{"formula": "amorphous InGaZnO4 (cooled at 3 K/ps)", "case": "Zn atom (bonded to 4 O at 1.90 to 1.97 Å), defect-free, quenched sample 2", "xc": "r²SCAN with semicore states", "remark": "such values missed their lab check; a learned potential made the glass", "C_Q(⁶⁷Zn) [MHz]": -13.6}